DFT results

C18H20Cu2I2N2O4S2(10-1) (P-1), terminated by OH (out of O2H) over O (out of O2H) and H, from the bulk band edges by r²SCAN+rVV10 => electron affinity χ 4.7 eV
Mg3NF3(210) (Pm-3m), terminated by Mg2NF over MgF2, from the bulk band edges by HSE06 hybrid DFT => electron affinity χ 0.4 eV
In2SnO5 (Cmcm), Mg atom occupying an In lattice site (MgIn), in the growth regime where the defect forms most readily by r²SCAN with HSE06 band edges => formation energy E_f of the defect with charge +2 for a Fermi level at the top of the valence band 0.77 eV, formation energy E_f of the defect with charge 0 for a Fermi level at the top of the valence band 1.52 eV, formation energy E_f of the defect with charge -1 for a Fermi level at the top of the valence band 2.83 eV
ordered Ba0.75Sr0.25S(111) (P4/mmm), terminated by a half-occupied layer of BaS over BaS and SrS by r²SCAN+rVV10 => perpendicular relaxation of the outermost barium atoms away from the slab's central plane 0.01 angstrom, perpendicular relaxation of the outermost sulfur atoms away from the slab's central plane 0.00 angstrom
BaBi2Se4 (Cmcm), (130) surface, ending in BaSe over 2 Se, from the bulk band edges by r²SCAN+rVV10 => electron affinity χ 3.9 eV
K3Ta3O6(BO3)2(11-20) (P-62m), terminated by O over Ta and, on the other side, terminated by O over Ta2O2 by r2SCAN meta-GGA => average surface energy 1.54 J/m2, mean tensile surface stress averaged over in-plane directions 1.1 N/m
monoclinic ZrO2 (P21/c), Ta-Ca pair (TaZr–CaZr) by HSE06 hybrid DFT => total magnetization for charge state q = -1 0 μ_B, total magnetization for charge state q = -2 1 μ_B
Ce3Ga4Cl(101) (I4/mcm), terminated by a half-occupied layer of Cl over Ga by r2SCAN meta-GGA => sphere-integrated magnetic moment of the topmost cerium atoms 1.17 μ_B
Sr2RhF7(10-2) (P21/c), terminated by F over 2 F, F and F, from the bulk band edges by r2SCAN meta-GGA => valence band maximum below the vacuum level 6.7 eV
Ba2Ag3AlSn4(112) (P-4m2), terminated by AgSn over Ba2AgAlSn2 by r2SCAN meta-GGA => work function φ 3.7 eV
VAuAl(001) (P4/nmm), terminated by Au over Al by r2SCAN meta-GGA => sphere-integrated magnetic moment of the topmost vanadium atoms 1.22 μ_B
AgSc(SO4)2 (C2/m), (001) surface, ending in half a plane of Ag over O by r2SCAN meta-GGA => surface energy per unit area 0.3 J/m2
pyrochlore Sc2Si2O7, Zr atom occupying a Sc lattice site (ZrSc) by r²SCAN with HSE06 band edges => N_unpaired (q = +1) 0.00, N_unpaired (q = 0) 1, N_unpaired (q = -1) 2
cubic Y2O3 (Ia-3), (110) surface, ending in YO3 over 2 Y, 3 O, Y, YO2, O, 2 Y, O, YO2, Y, 3 O, 2 Y, YO3 and YO2, from the bulk band edges by HSE06 hybrid DFT => valence band maximum below the vacuum level 5.8 eV
GaTeF (Pnnm) by r²SCAN+rVV10 => E_f -1.4 eV per atom
2H-SiC (P63mc), Al on Si's site by DD-RSH-CAM => (−/0) defect level above the top of the valence band 0.16 eV, (−/0) defect level below the bottom of the conduction band 3.28 eV [observed: SiC (4H, P63mc): defect level above the valence band = 201 meV, or 0.201 eV (for Al, acceptor, cubic Si site); SiC (6H, P63mc): defect level above the valence band = 0.24 eV (for Al, acceptor, Si site)]
HfAs2(001) (Pnma), terminated by As over Hf by r2SCAN meta-GGA => work function φ 4.1 eV
Zn3Se2S (Cc), (010) surface, ending in Zn2SeS over Zn2Se2, from the bulk band edges by r2SCAN meta-GGA => valence band maximum below the vacuum level 6.0 eV
PdSe2 (P21/c), Cl atom occupying a Se lattice site (ClSe), in the growth regime where the defect forms most readily by r²SCAN+rVV10 with HSE06 band edges (remark: further charges may be stable) => formation energy ΔEf with the Fermi level at the center of the bandgap 1.18 eV
ordered Mg0.75Zn0.25O (Cm) by r2SCAN meta-GGA => Mg–O nearest-neighbor distance 1.96 angstrom, Zn–O nearest-neighbor distance 1.97 angstrom
MnCo0.5Ni0.5Si (Pnma), random mixed crystal by r2SCAN meta-GGA => E_f -0.5 eV per atom
U3TaC4 (P2/c) by r2SCAN meta-GGA => net spin magnetic moment including spin–orbit interaction 2.13 μB per formula unit
Ca2ThSi8O20 (I422), Li atom occupying a Ca lattice site (LiCa) by r²SCAN with HSE06 band edges (remark: further charges may be stable) => zero-phonon line for electron capture in charge state 0 4.71 eV, structural relaxation energy after a defect of charge 0 captures an electron 1.62 eV, average phonon energy ⟨ħω⟩ for electron trapping at a defect of charge 0 78 meV, lower-bound Huang-Rhys factor for capture of an electron by the defect with charge 0 20.6, classical activation energy for non-radiative electron capture by a centre of charge 0 1.48 eV, Eem (radiative e⁻ capture, initial charge 0) 3.10 eV
Cu6Zn3Sn3Se4S8(20-1) (Cm), terminated by Cu6Se4S2 over Zn3Sn3S6 by r2SCAN meta-GGA => work function φ 5.6 eV